Formula; System; Theory; Remark; Segregation energy from the same defect in bulk RhAl (negative if bound) [eV]
diffusion of the interstitial N along the coincidence interface of RhAl(110) with O-terminated α-quartz SiO2(0001); 10:6 surface unit cells, twist angle 0°, in-plane strain in SiO2 of 0.9% and -1.1%; RPBE; "the same calculation in r2SCAN missed its lab check; an idealized interface; metastable, as the host can rebuild around the defect"; -2.93